Computed values

At the GGA-PBEsol level, a 2D sheet of SnS (strained -0.75% along both in-plane axes) shows a computed smallest direct gap of 1.287 eV.
At the GGA-PBEsol level, a 2D sheet of VReSe2S2 (uniaxial strain of -1% in the sheet plane, transverse to the shortest primitive vector) shows a computed smallest direct gap of 1.214 eV.
At the PBE0@PBE level, zinc-blende SiGe (F-43m) shows a computed smallest direct gap of 3.173 eV.
According to HSE06@PBE, BaAl2ZrO6 (No. 123) has a computed smallest direct gap of 4.082 eV.